First-principles data

Within r2SCAN with HSE06 band edges, lithium replacing magnesium in monoclinic Bi$_{6}$MgO$_{8}$(SO$_{4}$)$_{2}$ (#5) is found to have a full width at half maximum of the emission band at 300 K for electron capture at charge 0 of 0.61 eV.